Calculated properties

According to r²SCAN with spin-orbit coupling, Tl2HgBr4 [P4/mmm] has a spin splitting at the top of the valence band with the r2SCAN meta-GGA of 0.000 meV, a Rashba parameter at the VBM (r2SCAN) of 0.00 eV Å, a spin splitting at the bottom of the conduction band with the r2SCAN meta-GGA of 0.000 meV, a Rashba parameter at the conduction band minimum (r2SCAN) of 0.00 eV Å and a r2SCAN VBM valley splitting of 0.000 meV.